amorphous SiO₂ film surface with an areal OH density of 4.1/nm², reaction [C6H5O3P]H* + HfCl4 → [C6H5O3P]HfCl3* + HCl at a full inhibitor layer of phenylphosphonic acid (bound by PhPO3H2 + OH* → PC6H6O3* + H2O; 3.4 per nm²), less one molecule per cell,, in-plane cell area 1.45 nm², pressure of the gas 10 Pa; transition-state theory on r2SCAN+rVV10 (remark: not checked against measurements; from a constrained structure, not a true saddle; one patch of a glass that a learned potential made; the constraint may raise the top; the products lie above the transition state; the slab has a lower form; with estimated vibrations); Arrhenius Ea of the reaction from the adsorbed state at 250 °C 0.35 eV; log10 of the attempt frequency for reaction from the adsorbed state in s⁻¹ at 250 °C 13.1; log k (base 10, k in s⁻¹) for the surface reaction from the adsorbed state at 250 °C 9.7; log10 of the reaction probability per impingement at T = 250 °C 0.0